Computed values

We ran rev-vdW-DF2 on an ordered monolayer of the phosphonic acid C12H11O3P (R-PO(OH)2 → RPO3H* + ½ H2, R = biphenyl-4-yl) on adsorbate-free Cu(111) surface (molecular coverage 4.55 nm⁻², 2 per periodic cell) and found that its mean number of bonds to the surface is 3 per molecule and its mean bond length from the molecule's O to the surface's Cu is 2.20 Å.
We ran rev-vdW-DF2 on an ordered monolayer of the thiol C6HF5S (R-SH → RS* + H*, R = pentafluorophenyl, H* on a surface anion) on clean α-Al2O3(0001) surface (molecular coverage 2.04 nm⁻², 2 per periodic cell) (remark: a surface atom has sunk, which raises the work function, and another form may be as low) and found that its mean number of bonds to the surface is 2 per molecule, its mean bond length from the molecule's F to the surface's Al is 2.02 Å and its mean bond length from the molecule's S to the surface's Al is 2.27 Å.